Calculated properties

Q: What does hybrid DFT (HSE06) give for the (110) surface of Y4AgIn (P4/mmm) (7.5 Å film) (remark: doubtful: it includes the strain energy of another functional's geometry)?
A: The surface energy per unit area is 0.9 J/m².

Q: What does r2SCAN+D3(BJ)-ATM give for the (010) facet of Y2LuScO6 (P21/c) (slab thickness = 10.9 Å)?
A: The surface energy per unit area is 1.7 J/m².